Calculated properties

- Sc₂TiN₃ (001) surface [I4/mmm, no. 139]: DFT-r2SCAN E_vac − EF 2.0 eV
- Ti2In [P-3m1], (11-20) surface: DFT-r2SCAN E_vac − EF 4.4 eV
- Co3Ni2 [R-3m], (01-15) surface: DFT-r2SCAN E_vac − EF 5.0 eV
- Zr₅Sn₃B (11-20) surface [P6₃/mcm, no. 193]: r2SCAN+rVV10 E_vac − EF 4.4 eV
- V₅Mn₄Os (110) surface [P4/mmm, no. 123]: DFT-r2SCAN E_vac − EF 4.6 eV
- full-Heusler Co₂FeSn (100) surface: DFT-r2SCAN E_vac − EF 4.3 eV
- TbMg2 [P63/mmc], (11-22) surface: DFT-r2SCAN E_vac − EF 3.5 eV
- MnFeGa (001) surface [Pnma, no. 62]: DFT-r2SCAN E_vac − EF 4.2 eV
- Ni2Ge [Pnma], (210) surface, no spin: DFT-r2SCAN E_vac − EF 4.9 eV
- ZrIrZn (021) surface [Cmcm, no. 63]: DFT-r2SCAN E_vac − EF 3.4 eV
- Fe₇Ni₃ (30-1) surface [C2/m, no. 12]: DFT-r2SCAN E_vac − EF 4.8 eV
- Zr₄Ir (210) surface [I4/m, no. 87]: DFT-r2SCAN E_vac − EF 4.0 eV
- Ti₃CuO (130) surface [Cmcm, no. 63]: DFT-r2SCAN E_vac − EF 3.8 eV
- La₂InGe₂ (210) surface [P4/mbm, no. 127]: DFT-r2SCAN E_vac − EF 3.6 eV
- DyV2Ga4 [I4/mmm], (103) surface: DFT-r2SCAN E_vac − EF 3.7 eV
- C15 CaAl₂ (331) surface [Fd-3m, no. 227]: DFT-r2SCAN E_vac − EF 3.2 eV